Task: estimate the SevenNet-0 (machine-learned potential) result for monoclinic Hf2CoSn in P2_1/m, No. 11 (remark: doubtful: it relaxed to a cell whose proportions differ from the given one's by over 8%).
Answer: volume 19.9 Å³ per atom

Q: What does HSE12s give for tetragonal InSn3Te4 in P4/mmm, No. 123?
A: The density of states within about 0.4 eV of the Fermi level is 0.213 states/eV per atom.

Q: What does HSE06 give for Sn on the In site in hexagonal Mg4Pt2InAl in P-6m2, No. 187 (1 out of 4) (remark: doubtful: it includes the strain energy of another functional's geometry)?
A: The substitution energy is -0.30 eV.

Q: What does MACE-MPA-0 (machine-learned potential) give for hexagonal Rb2NaAs in P6_3/mmc, No. 194?
A: The bulk modulus is 11 GPa.

Q: What does HSE06 give for Ti on the Zr site in tetragonal HfZrAg in I4mm, No. 107 (1 out of 9)?
A: The density of states within about 0.4 eV of the Fermi level is 0.373 states/eV per atom.

Task: estimate the PBEsol+SOC result for the (001) surface of Ce2Ni2Sn in Immm (3.9 Å film).
Answer: density of states within about 0.2 eV of the Fermi level 3.044 states/eV per atom, largest spin moment on one atom 0.926 μB and largest orbital moment on one atom, in size 0.540 μB

Task: estimate the rev-vdW-DF2 result for the (110) surface of Sr2GeN2 in Cmce (7.3 Å film).
Answer: electron affinity 2.18 eV

Task: estimate the r²SCAN+SOC result for the (010) surface of KSnH in P21/m (9.2 Å film).
Answer: ionization potential 3.14 eV

Q: What does LDA give for hexagonal Sc3ZnAl3Ge2(10-10) in P-62m, No. 189 (film 17.6 angstroms in thickness) (remark: doubtful: it includes the strain energy of another functional's geometry)?
A: The surface energy is 1.40 J/m².

Task: estimate the PET-OMat-S (machine-learned potential) result for Mn2Fe4MgZnN2 in I4/mmm.
Answer: formation energy -0.16 eV per atom

Task: estimate the MACE-MPA-0 (machine-learned potential) result for the (100) surface of MgBeSn2As4 in I-4 (11.6 Å film).
Answer: surface energy 0.69 J/m²

Task: estimate the B3PW91 result for C on the As site in trigonal tristrontium diarsenide (Sr3As2) in P-3m1, No. 164 (1 out of 12) (remark: doubtful).
Answer: computed widest gap near the Fermi level 1.564 eV

Q: What does r²SCAN+rVV10 give for CrB-type manganese monoboride(001) (film 8.8 angstroms in thickness)?
A: The work function is 4.62 eV.

Task: estimate the r2SCAN result for trigonal Fe5Si(10-10) in P-3m1, No. 164 (film 13.6 angstroms in thickness).
Answer: work function 4.20 eV

Q: What does HSE06 give for rhombohedral Ba2AuO2Cl in R-3m, No. 166?
A: The elastic constant C44 is 12.50 GPa, the Poisson's ratio (Hill average) is 0.347, the longitudinal speed of sound in a polycrystal is 3.359 km/s, the transverse speed of sound in a polycrystal is 1.624 km/s and the elastic Debye temperature is 183.3 K.

Task: estimate the r2SCAN result for the (100) surface of Sc2FeAl4Ge2 in I4/mmm (8.0 Å film) (remark: doubtful).
Answer: computed band gap 0.00 eV